Calculated properties

Task: estimate the HSE06 hybrid DFT result for K3NiO2 (P42/mnm) (-3% biaxial strain in the (110) plane).
Answer: magnetic moment 0.17 Bohr magnetons per atom